Computed values

| crystal | symmetry | case | method | result |
|---|---|---|---|---|
| ZnMn3Sc8O16 | P-4m2 | (110) surface | r²SCAN | surface energy 1.25 J/m² |
| KNi3In4 | R-3m | - | r2SCAN+rVV10 | G-modulus 25 GPa; elastic modulus 64 GPa |
| Sc4N3H3 | P-3m1 | - | HSE06 | calculated E_g (direct) 1.04 eV |
| CrOCl (chromium(III) oxide chloride) | Pmmn | - | r²SCAN | average volume per atom 16.5 Å³ per atom |
| Ag2BiO4 | I41/a | - | r²SCAN | average volume per atom 13.3 Å³ per atom |
| Na5In2Ga3O10 | I-4 | - | r2SCAN+rVV10 | theoretical density 4.39 g/cm³; energy above the convex hull of competing phases 92 meV atom⁻¹; cohesive energy 4.37 eV per atom |
| TaNb2N3 | P-6m2 | - | r²SCAN | theoretical density 10.44 g/cm³; energy above the convex hull of competing phases 13 meV atom⁻¹; cohesive energy 7.20 eV per atom; D(E_F) 0.05 per eV per atom |
| WZ indium monoarsenide | - | elements: metals | r²SCAN | lowest E_f (antisite pair) 2.70 eV |